{"formula": "AuAgIn4", "sg": "#123", "xc": "DFT (PBEsol)", "density of states within about 0.4 eV of the Fermi level [states/eV per atom]": 0.334, "highest zone-centre vibration of the computed cell [cm⁻¹]": 156.4}
{"formula": "GaAl4As3Sb2", "sg": "R3m", "xc": "DFT-LDA", "electron effective mass [m_e]": 0.10}